Calculated properties

With r2SCAN molecular dynamics, we obtain for the recoil ejection of As from the surface of GaAs(100)-(2×2), ending in As-S pairs (kick along the outward normal to the As atom, which has 2 As-Ga and 1 As-S bonds to the surface and is outermost, 1.28 nm² cell at 0 K, one trajectory after a recoil of 6.679 eV) an instantaneous restoring force experienced by As at time 14.13 fs of 3.07 eV/Å, an instantaneous restoring force experienced by As at time 26.57 fs of 3.81 eV/Å, an instantaneous restoring force experienced by As at time 45.19 fs of 3.59 eV/Å, an instantaneous restoring force experienced by As at time 69.89 fs of 2.41 eV/Å, an instantaneous restoring force experienced by As at time 120.85 fs of 0.66 eV/Å and an instantaneous restoring force experienced by As at time 205.79 fs of -0.02 eV/Å.